Relaxed structures from a DFT study of interstitial Be at the Ga core of the 30° Shockley partial in GaAs (F-43m)

They can include metastable forms and reference structures, such as a clean host or a free molecule. Learned potentials proposed many of the starting structures, and made any amorphous part.

The defect in the dipole's cell (As288BeGa288), relaxed in r2SCAN:
577
Lattice="21.4436 -19.6645 0.9696 20.3312 19.6645 -0.8532 0 0 16.0337" pbc="T T T"
As 12.497 9.399 -0.363
Ga 28.728 10.245 -0.281
As 17.193 6.126 -0.19
As 24.151 6.13 -0.154
Ga 19.511 6.939 -0.155
Ga 26.454 6.95 -0.205
As 19.492 9.394 -0.164
As 26.432 9.397 -0.204
Ga 14.833 10.197 -0.235
Ga 21.809 10.212 -0.155
As 14.866 12.664 -0.205
As 21.817 12.666 -0.117
Ga 17.201 13.478 -0.129
Ga 24.131 13.491 -0.141
As 24.162 15.943 -0.064
Ga 15.154 0.389 0.034
As 17.259 15.935 -0.04
Ga 19.593 16.776 -0.011
As 12.893 -0.439 0.063
Ga 26.839 -2.85 0.216
Ga 12.954 -2.893 0.264
As 29.295 -6.92 0.402
As 31.656 -3.489 0.382
Ga 10.733 -6.25 0.473
Ga 31.646 -6.155 0.52
As 10.719 -3.846 0.476
As 8.401 -6.992 0.608
Ga 6.135 -2.871 0.744
Ga 34.16 -2.911 0.866
As 6.213 -0.409 0.936
Ga 3.957 0.419 0.981
Be 32.02 -1.301 1.096
As 41.19 -0.425 1.114
Ga 38.916 0.423 1.166
As 4.227 2.875 1.216
As 34.111 -0.405 1.252
Ga 6.596 3.661 1.292
As 6.642 6.13 1.379
Ga 34.501 3.766 1.504
As 34.534 6.198 1.537
Ga 8.987 6.912 1.55
Ga 11.329 10.225 1.617
As 11.414 2.79 1.674
As 32.187 3.044 1.664
As 13.686 6.118 1.715
Ga 29.907 7.011 1.672
As 29.896 9.443 1.698
Ga 13.726 3.652 1.785
Ga 27.665 3.692 1.844
As 27.623 6.142 1.792
Ga 16.011 6.932 1.799
As 16.003 9.393 1.783
As 22.964 9.393 1.845
Ga 18.328 10.207 1.838
Ga 25.273 10.212 1.809
As 25.271 12.658 1.845
As 9.513 -0.613 1.943
As 30.06 -0.443 1.906
As 18.431 2.854 1.898
As 25.376 2.865 1.905
Ga 20.736 3.672 1.911
As 20.679 6.125 1.857
Ga 22.987 6.943 1.851
As 18.347 12.665 1.878
Ga 20.67 13.488 1.898
As 23.221 -0.419 2.042
Ga 11.701 0.354 2.046
Ga 18.575 0.404 2.044
Ga 25.509 0.419 2.001
As 20.717 15.942 1.983
Ga 23.038 16.779 1.965
As 16.289 -0.42 2.073
As 18.727 -16.784 2.212
Ga 21.05 -15.956 2.183
As 21.043 -3.686 2.185
Ga 16.401 -2.87 2.199
Ga 23.349 -2.868 2.188
As 21.109 -13.502 2.255
Ga 16.509 -12.661 2.311
Ga 23.434 -12.688 2.268
As 16.508 -10.216 2.333
As 23.452 -10.23 2.292
Ga 18.818 -9.403 2.29
Ga 25.777 -9.424 2.34
As 18.794 -6.953 2.27
As 25.763 -6.964 2.308
Ga 14.16 -6.149 2.337
Ga 21.103 -6.138 2.255
As 14.112 -3.702 2.274
As 28.008 -3.7 2.278
Ga 28.086 -6.163 2.391
Ga 30.318 -2.928 2.407
As 30.449 -10.266 2.484
Ga 11.884 -9.436 2.458
As 11.872 -7.005 2.479
Ga 9.557 -2.963 2.463
As 32.808 -6.943 2.565
Ga 7.244 -6.184 2.631
Ga 32.137 0.802 2.565
As 7.256 -3.752 2.7
Ga 35.161 -6.189 2.768
As 35.229 -3.728 2.895
Ga 37.579 -2.894 2.948
Ga 7.535 0.381 2.932
As 2.818 -0.421 2.975
Ga 0.544 0.42 3.035
As 37.74 -0.433 3.138
Ga 35.475 0.405 3.318
As 7.788 2.828 3.301
As 35.607 2.876 3.469
Ga 10.165 3.579 3.602
As 10.162 6.07 3.587
Ga 33.386 7.006 3.563
Ga 31.085 3.883 3.701
As 31.053 6.285 3.685
Ga 12.49 6.917 3.693
As 12.497 9.4 3.651
Ga 28.739 10.237 3.724
As 14.929 2.844 3.83
As 28.852 2.871 3.83
As 17.19 6.123 3.82
Ga 26.46 6.958 3.801
As 19.492 9.393 3.844
As 26.435 9.404 3.802
Ga 14.832 10.202 3.778
As 14.859 12.667 3.819
As 21.912 2.855 3.926
Ga 17.244 3.666 3.882
Ga 24.207 3.68 3.905
As 24.157 6.13 3.852
Ga 19.508 6.937 3.854
Ga 21.809 10.213 3.853
As 21.82 12.667 3.891
Ga 17.192 13.483 3.886
Ga 24.136 13.493 3.866
As 24.176 15.946 3.942
As 26.649 -0.424 4.033
Ga 22.049 0.406 4.033
Ga 28.924 0.407 4.04
As 17.249 15.941 3.986
Ga 19.58 16.777 4.003
As 12.806 -0.443 4.109
As 19.76 -0.417 4.05
Ga 15.093 0.393 4.056
As 22.185 -16.784 4.179
Ga 17.59 -15.958 4.235
Ga 24.524 -15.961 4.194
As 17.574 -3.689 4.205
As 24.529 -3.693 4.217
Ga 19.87 -2.867 4.176
As 17.642 -13.502 4.3
As 24.588 -13.503 4.274
Ga 19.958 -12.683 4.268
Ga 26.925 -12.702 4.342
As 19.97 -10.227 4.292
Ga 15.354 -9.401 4.348
Ga 22.287 -9.414 4.292
As 15.329 -6.957 4.332
As 22.269 -6.958 4.269
Ga 17.631 -6.138 4.273
Ga 24.586 -6.149 4.299
Ga 12.944 -2.891 4.277
Ga 26.838 -2.868 4.268
As 13.053 -10.23 4.438
As 26.95 -10.234 4.357
As 29.293 -6.949 4.418
As 31.659 -3.613 4.437
Ga 29.284 -9.431 4.465
Ga 10.702 -6.168 4.485
Ga 31.62 -6.104 4.528
As 10.665 -3.725 4.49
As 8.397 -6.99 4.614
Ga 6.164 -2.894 4.746
Ga 34.04 -2.86 4.874
As 6.31 -0.433 4.9
Ga 4.029 0.412 4.968
Ga 32.243 0.671 5.033
As 41.14 -0.422 5.131
Ga 38.855 0.42 5.201
As 4.241 2.871 5.218
As 34.355 -0.443 5.309
Ga 6.603 3.665 5.293
As 6.645 6.132 5.383
Ga 34.517 3.774 5.503
As 34.54 6.205 5.547
Ga 8.989 6.911 5.559
Ga 11.326 10.235 5.63
As 11.393 2.793 5.681
As 32.224 3.017 5.662
As 13.68 6.112 5.726
Ga 29.9 7.025 5.718
As 29.893 9.454 5.721
Ga 13.718 3.643 5.798
Ga 27.662 3.691 5.828
As 27.619 6.143 5.795
Ga 16.007 6.928 5.809
As 16.002 9.389 5.792
Ga 18.327 10.205 5.846
Ga 25.273 10.21 5.818
As 18.434 2.855 5.905
As 25.373 2.86 5.91
Ga 20.739 3.672 5.919
As 20.68 6.124 5.864
Ga 22.989 6.942 5.856
As 22.964 9.392 5.852
As 18.349 12.662 5.884
As 25.268 12.655 5.856
Ga 20.671 13.488 5.903
As 30.231 -0.371 5.983
Ga 18.587 0.404 6.035
Ga 25.486 0.411 6.032
As 20.722 15.942 5.986
Ga 23.043 16.782 5.967
As 16.305 -0.421 6.056
As 23.202 -0.422 6.057
Ga 11.59 0.357 6.087
As 18.715 -16.786 6.226
Ga 21.041 -15.957 6.193
As 21.039 -3.687 6.195
Ga 16.403 -2.872 6.2
Ga 23.344 -2.871 6.2
As 21.106 -13.502 6.265
Ga 16.514 -12.657 6.32
Ga 23.431 -12.684 6.278
As 16.51 -10.212 6.344
As 23.453 -10.226 6.301
Ga 18.819 -9.401 6.3
Ga 25.779 -9.418 6.349
As 18.792 -6.952 6.281
As 25.773 -6.955 6.317
Ga 14.163 -6.151 6.34
Ga 21.1 -6.139 6.266
As 14.116 -3.704 6.275
As 28.067 -3.668 6.295
Ga 28.096 -6.135 6.393
Ga 30.389 -2.814 6.352
As 30.45 -10.27 6.494
Ga 11.884 -9.435 6.452
As 11.873 -7.005 6.453
As 32.793 -6.947 6.561
Ga 7.242 -6.191 6.644
Ga 9.541 -2.972 6.558
As 7.243 -3.759 6.727
Ga 35.133 -6.162 6.782
As 35.179 -3.699 6.888
Ga 37.534 -2.881 6.963
As 9.572 -0.605 7.018
As 2.841 -0.418 6.951
Ga 0.564 0.42 7.014
Ga 7.395 0.393 6.965
As 37.703 -0.42 7.204
As 7.764 2.83 7.311
Ga 35.429 0.46 7.358
As 35.605 2.911 7.49
Ga 10.155 3.569 7.62
As 10.157 6.063 7.599
Ga 33.378 7.002 7.574
Ga 31.069 3.762 7.699
As 31.069 6.202 7.685
Ga 12.485 6.917 7.703
As 12.495 9.397 7.658
Ga 28.728 10.247 7.737
As 14.938 2.843 7.838
As 28.806 2.898 7.84
As 17.193 6.125 7.827
Ga 26.455 6.949 7.809
As 26.432 9.397 7.809
Ga 14.828 10.203 7.783
As 14.858 12.668 7.814
Ga 28.965 0.46 7.932
As 21.912 2.854 7.935
Ga 17.246 3.67 7.888
Ga 24.21 3.679 7.912
As 24.152 6.128 7.861
Ga 19.51 6.939 7.862
As 19.492 9.394 7.853
Ga 21.809 10.213 7.861
As 21.817 12.667 7.9
Ga 17.191 13.482 7.888
Ga 24.131 13.492 7.875
As 26.684 -0.41 8.027
Ga 22.032 0.403 8.046
As 17.251 15.938 7.976
As 24.162 15.943 7.952
Ga 19.585 16.776 8.005
As 12.894 -0.438 8.081
As 19.741 -0.417 8.064
Ga 15.155 0.39 8.051
As 22.19 -16.785 8.182
Ga 24.528 -15.963 8.197
As 17.565 -3.687 8.215
As 24.534 -3.687 8.222
Ga 19.863 -2.868 8.185
Ga 17.588 -15.948 8.252
As 17.644 -13.495 8.312
As 24.59 -13.504 8.278
Ga 19.959 -12.679 8.278
Ga 26.928 -12.705 8.349
As 19.973 -10.225 8.301
Ga 22.289 -9.411 8.301
As 15.321 -6.959 8.342
As 22.272 -6.955 8.277
Ga 17.624 -6.137 8.283
Ga 24.588 -6.143 8.303
Ga 12.954 -2.892 8.281
Ga 26.845 -2.857 8.254
As 13.04 -10.225 8.448
As 26.951 -10.236 8.365
Ga 15.346 -9.405 8.358
As 29.292 -6.943 8.421
As 31.646 -3.595 8.424
Ga 29.282 -9.423 8.469
Ga 10.733 -6.25 8.49
Ga 31.618 -6.081 8.521
As 10.719 -3.846 8.492
As 8.4 -6.991 8.624
Ga 6.136 -2.872 8.761
Ga 34.003 -2.808 8.881
As 6.21 -0.41 8.952
Ga 3.954 0.419 8.996
As 41.199 -0.426 9.128
Ga 38.927 0.418 9.184
As 4.226 2.874 9.232
As 34.158 -0.365 9.294
Ga 6.595 3.661 9.309
As 6.641 6.13 9.396
Ga 34.492 3.762 9.53
As 34.533 6.197 9.558
Ga 8.986 6.915 9.566
Ga 11.325 10.242 9.634
As 11.414 2.791 9.691
As 32.191 3.01 9.694
As 13.685 6.121 9.734
Ga 29.904 7.018 9.696
As 29.895 9.449 9.716
Ga 13.726 3.654 9.803
As 27.619 6.149 9.807
Ga 16.011 6.933 9.816
As 16.003 9.394 9.798
Ga 25.274 10.211 9.824
As 18.432 2.854 9.914
As 25.374 2.863 9.921
Ga 20.737 3.671 9.927
Ga 27.662 3.701 9.862
As 20.68 6.124 9.873
Ga 22.989 6.942 9.866
As 22.964 9.392 9.861
Ga 18.327 10.208 9.854
As 18.346 12.666 9.892
As 25.271 12.657 9.861
Ga 20.668 13.488 9.914
As 9.513 -0.612 9.966
As 30.042 -0.402 9.961
Ga 25.5 0.414 10.017
As 20.716 15.943 9.997
Ga 23.037 16.779 9.981
As 16.291 -0.419 10.089
As 23.212 -0.419 10.057
Ga 11.703 0.356 10.063
Ga 18.577 0.404 10.059
As 18.73 -16.785 10.23
Ga 21.048 -15.956 10.2
As 21.04 -3.687 10.2
Ga 16.401 -2.87 10.216
Ga 23.345 -2.869 10.202
As 21.11 -13.502 10.272
Ga 16.506 -12.66 10.331
Ga 23.434 -12.687 10.285
As 23.452 -10.229 10.309
Ga 18.817 -9.403 10.308
As 18.793 -6.953 10.287
As 25.765 -6.96 10.324
Ga 21.101 -6.139 10.272
As 14.112 -3.701 10.291
As 28.043 -3.681 10.296
Ga 30.354 -2.818 10.329
As 16.508 -10.215 10.351
Ga 25.776 -9.42 10.354
Ga 14.16 -6.148 10.354
Ga 28.085 -6.14 10.391
Ga 32.165 0.669 10.367
As 30.449 -10.266 10.498
Ga 11.884 -9.434 10.477
As 11.872 -7.003 10.496
Ga 9.557 -2.965 10.48
As 32.794 -6.939 10.557
Ga 7.244 -6.184 10.649
As 7.256 -3.752 10.717
Ga 35.136 -6.159 10.773
As 35.194 -3.699 10.858
Ga 7.532 0.381 10.95
Ga 37.553 -2.89 10.957
As 2.82 -0.421 10.993
Ga 0.545 0.42 11.053
As 37.782 -0.437 11.168
Ga 35.511 0.376 11.251
As 7.788 2.829 11.318
As 35.618 2.858 11.479
Ga 10.165 3.58 11.62
As 10.163 6.073 11.603
Ga 33.383 7.004 11.58
Ga 31.079 3.869 11.702
As 31.052 6.276 11.699
Ga 12.488 6.924 11.712
As 12.495 9.408 11.666
Ga 28.739 10.239 11.744
As 14.931 2.845 11.847
As 28.836 2.884 11.848
As 17.191 6.123 11.836
Ga 26.458 6.962 11.817
As 26.434 9.407 11.819
Ga 14.831 10.208 11.79
As 14.857 12.674 11.815
As 21.911 2.855 11.943
Ga 17.245 3.666 11.898
Ga 24.206 3.68 11.917
As 24.156 6.131 11.869
Ga 19.509 6.937 11.87
As 19.492 9.392 11.86
Ga 21.809 10.213 11.869
As 21.82 12.667 11.906
Ga 17.192 13.482 11.899
Ga 24.136 13.492 11.882
Ga 22.048 0.406 12.05
Ga 28.89 0.414 11.959
As 17.248 15.94 11.987
As 24.176 15.945 11.958
Ga 19.58 16.777 12.016
As 12.807 -0.443 12.126
As 19.759 -0.417 12.069
As 26.621 -0.414 12.059
Ga 15.095 0.393 12.072
As 22.185 -16.784 12.196
Ga 24.524 -15.96 12.211
As 17.573 -3.689 12.222
As 24.523 -3.692 12.23
Ga 19.87 -2.868 12.193
Ga 17.583 -15.957 12.25
As 17.645 -13.502 12.317
As 24.589 -13.502 12.291
Ga 19.959 -12.682 12.284
As 19.971 -10.227 12.309
Ga 22.288 -9.413 12.309
As 15.329 -6.958 12.349
As 22.269 -6.958 12.286
Ga 17.631 -6.138 12.29
Ga 24.585 -6.147 12.31
Ga 12.944 -2.89 12.294
Ga 26.828 -2.858 12.251
Ga 26.926 -12.699 12.357
As 26.952 -10.231 12.372
Ga 15.353 -9.401 12.365
As 29.294 -6.941 12.421
As 31.655 -3.585 12.407
As 13.053 -10.231 12.457
Ga 29.285 -9.422 12.474
Ga 10.702 -6.166 12.502
Ga 31.614 -6.072 12.509
As 10.665 -3.724 12.508
As 8.397 -6.988 12.633
Ga 6.164 -2.894 12.764
Ga 32.247 0.674 12.847
Ga 34.03 -2.847 12.851
As 6.309 -0.433 12.918
Ga 4.029 0.413 12.987
As 41.152 -0.423 13.157
Ga 38.87 0.418 13.217
As 4.242 2.873 13.236
As 34.352 -0.436 13.263
Ga 6.604 3.667 13.31
As 6.647 6.135 13.399
Ga 34.512 3.76 13.499
As 32.227 2.984 13.646
As 34.542 6.194 13.56
Ga 8.991 6.914 13.575
Ga 11.326 10.244 13.646
As 11.394 2.793 13.698
As 13.681 6.112 13.742
Ga 29.902 7.022 13.729
As 29.894 9.451 13.738
Ga 13.719 3.642 13.815
Ga 27.654 3.703 13.83
As 27.617 6.152 13.816
Ga 16.008 6.929 13.824
As 16.003 9.391 13.804
Ga 25.273 10.21 13.836
As 30.229 -0.323 13.927
As 18.435 2.855 13.923
As 25.368 2.865 13.929
Ga 20.739 3.672 13.936
As 20.68 6.124 13.881
Ga 22.989 6.942 13.873
As 22.963 9.392 13.869
Ga 18.329 10.204 13.862
As 18.35 12.661 13.897
As 25.268 12.655 13.874
Ga 20.672 13.487 13.92
Ga 25.473 0.416 14.045
As 20.722 15.942 14.001
Ga 23.043 16.781 13.984
As 16.305 -0.422 14.073
As 23.194 -0.421 14.081
Ga 11.589 0.358 14.103
Ga 18.588 0.404 14.053
As 18.717 -16.786 14.24
Ga 21.041 -15.957 14.212
As 21.038 -3.688 14.213
Ga 16.404 -2.873 14.217
Ga 23.341 -2.87 14.212
As 21.108 -13.501 14.282
Ga 16.512 -12.66 14.333
Ga 23.433 -12.683 14.295
As 23.455 -10.224 14.317
Ga 18.818 -9.403 14.317
As 18.792 -6.953 14.298
As 25.777 -6.951 14.332
Ga 21.1 -6.14 14.282
As 14.116 -3.705 14.293
As 28.052 -3.661 14.293
Ga 30.339 -2.746 14.258
As 16.509 -10.215 14.36
Ga 25.782 -9.414 14.363
Ga 14.163 -6.151 14.357
Ga 28.101 -6.126 14.389
As 30.452 -10.262 14.506
Ga 11.884 -9.435 14.468
As 11.873 -7.005 14.47
As 32.799 -6.919 14.555
Ga 9.54 -2.97 14.576
Ga 7.242 -6.19 14.662
As 7.242 -3.758 14.745
Ga 35.152 -6.175 14.789
As 35.21 -3.71 14.849
Ga 37.564 -2.882 14.972
As 9.573 -0.604 15.037
As 2.844 -0.418 14.972
Ga 0.568 0.42 15.037
Ga 7.397 0.395 14.982
As 37.698 -0.423 15.222
Ga 35.412 0.441 15.279
As 7.765 2.831 15.328
As 35.592 2.891 15.5
Ga 10.156 3.569 15.637
As 10.158 6.064 15.615
Ga 33.38 6.996 15.581
Ga 31.07 3.746 15.665
As 31.073 6.189 15.696
Ga 12.486 6.915 15.718
As 28.804 2.904 15.849
Ga 28.964 0.471 15.86
As 14.938 2.841 15.854
Ga 17.246 3.67 15.905
Ga 24.208 3.682 15.928
As 26.691 -0.404 16.043
As 21.911 2.854 15.954
As 19.739 -0.417 16.084
Ga 22.029 0.404 16.069
As 22.193 -16.783 16.2
Ga 24.532 -15.96 16.215
As 17.565 -3.688 16.233
As 24.533 -3.687 16.238
Ga 19.863 -2.868 16.203
Ga 17.583 -15.96 16.264
As 17.64 -13.503 16.326
As 24.594 -13.5 16.295
Ga 19.957 -12.684 16.294
As 19.972 -10.228 16.317
Ga 22.289 -9.412 16.317
As 22.273 -6.956 16.293
Ga 17.624 -6.138 16.3
Ga 24.591 -6.144 16.317
Ga 26.933 -12.699 16.365
As 26.958 -10.226 16.381
Ga 15.345 -9.407 16.373
As 15.32 -6.96 16.359
As 13.04 -10.229 16.463
Ga 29.295 -9.42 16.485
